First-principles data

Compound, Symmetry, System, Theory, Remark, Result, expt.
CaAl2O4, "Cmcm, orthorhombic", -, HSE06, -, computed band gap 6.3 eV, -
Hg8Cd7SbO16, "C2/m, monoclinic", -, HSE06, -, volume per atom 17 A^3/atom, -
ordered TbTe0.5S0.5, "R3m, rhombohedral", -, r2SCAN, -, elongation of the equilibrium crystal shape 1.01; Wulff shape flatness 1; area fraction of the dominant facet family in the Wulff shape 58 %; area-weighted mean surface energy from the Wulff construction 0.84 J/m^2; formation energy at a particle size of 5 nm -1.787 eV per atom; sphericity Ψ of the equilibrium particle shape 0.91, -
CdIn4As4S, "R3m, rhombohedral", interstitial hydrogen, "the study of a defect (r2SCAN+rVV10, against HSE06's band edges)", -, "defect formation energy E_f (EF at midgap, most favorable chemical potentials) 1.25 eV", -
ordered Mg0.75Hg0.25S, "P-43m, cubic", interstitial boron, "the study of a defect (r2SCAN, against HSE06's band edges, with one trapped carrier's self-interaction removed)", -, "defect formation energy E_f (EF at midgap, most favorable chemical potentials) 1.86 eV; energy to form the interstitial from its elemental reservoir at a mid-gap Fermi level 1.34 eV", -
(0 1 0)-oriented Ga16Al16SbAs31 surface, "Fmm2, orthorhombic", -, r2SCAN, -, γ_surf 0.8 J/m^2, -
Bi4As2Se3, "P-3m1, trigonal", zirconium dopant on a bismuth site, a hydrogen-like model (on r2SCAN+rVV10's band mass), a hydrogen-like estimate, HSE06 donor ionization energy 0.00 eV; deepest defect level from the nearest band edge (HSE06) 0.00 eV, -
Cs2NaCrF6, R-3m, -, r2SCAN+U, the magnetic order is undecided, magnetization M 0.3 μ_B/atom, -
(10-10)-oriented CaNd5In3 surface, "P-62m, hexagonal", -, r2SCAN, "on the CaNdIn side of (10−10), next to Ca, In and Nd", final-state energy for H2 dissociation onto adjacent sites (r2SCAN) -1.26 eV, -
Ta4MoAs4, "I4/m, tetragonal", -, r2SCAN, -, shear modulus of elasticity 81 GPa; Young's modulus E 204 GPa, -
double perovskite Ba2MgWO6, "Fm-3m, cubic", -, HSE06, -, computed Eg^dir 4.40 eV, -
Ge5As2Te8, "P-3m1, trigonal", -, r2SCAN+rVV10, -, theoretical density 6.33 g/cm³; signed distance to the hull of all other phases (positive above) 37 meV per atom; cohesive energy Ec 3.11 eV per atom, "density = 6.2 g/cm³ (trigonal, direct measurement)"
Zr3N, "R-3c, rhombohedral", dilute V impurity, r2SCAN, -, V solution energy E_sol 0.93 eV; solution enthalpy ΔH_sol of V at the solid solubility limit 0.93 eV; V-induced volume change per dopant atom -6.7 Å³, -
(0 1 1)-oriented Ca2GeO4 surface, "Pnma, orthorhombic", -, r2SCAN, -, γ_surf 1.2 J/m^2, -
(1 1 6)-oriented Tb2PdAl4Ge2 surface, "I4/mmm, tetragonal", -, r2SCAN, -, γ_surf 1.2 J/m^2, -
LaSc2Te4, "Cmcm, orthorhombic", -, r2SCAN+rVV10, -, magnetization M 0.0 μ_B/atom, -